First-principles data

When a sheet of GeSb2SeTe3 (R3m) (1 layer) is calculated with r²SCAN+rVV10 (remark: doubtful), the electron affinity χ is 4.9 eV.
When the (100) surface of CaMnSn (P4/nmm) (11.1 Å film) is calculated with DFT (r2SCAN) (remark: not the ground state), the magnetization M is 1.4 Bohr magnetons per atom.
When a 2D form of GeBiSbTe4 (R3m) (2 layers) is calculated with rVV10 (remark: doubtful), the WF is 4.4 eV.
When Al2PAs (R3m) is calculated with SCAN (remark: doubtful: it includes the strain energy of another functional's geometry), the E_f is -0.7 eV per atom.
When selenium at the tellurium position in a sheet of WTe2 (1 in 24) is calculated with DFT (PBE), the calculated maximum bandgap in the neighbourhood of the Fermi energy is 1.230 eV and the calculated electronic gap between occupied and empty levels is 1.230 eV.
We ran PET-OMAD-S (machine-learned potential) on Ta2Zr3C5 (R-3m) and found that its arithmetic mean of the Voigt and Reuss shear moduli is 161.8 GPa, its isotropic Young's modulus in the Voigt–Reuss–Hill (VRH) scheme is 398.7 GPa, its Poisson's ratio (Voigt–Reuss–Hill average) is 0.232, its longitudinal sound speed in the polycrystalline material is 6.913 km s⁻¹, its polycrystalline transverse sound velocity is 4.083 km s⁻¹ and its Debye temperature from elastic constants is 589.9 K.
We ran hybrid DFT (HSE06) on germanium on a lattice site in a sheet of P (1 in 32) and found that its calculated electronic gap between occupied and empty levels is 1.294 eV, its total spin moment ms of the cell is 1 Bohr magnetons and its largest single-site spin moment (m_max) is 0.248 Bohr magnetons.
When Pt6GeGa2 (P-6) is calculated with DFT (r2SCAN), the mass density is 16.54 g/cm^3, the average nearest-neighbor distance ⟨dNN⟩ is 2.491 Å, the unit-cell edge length a is 6.596 Å, the length of lattice vector c is 3.685 Å and the average distance d_avg from Ga to the 9 nearest atoms is 2.594 Å.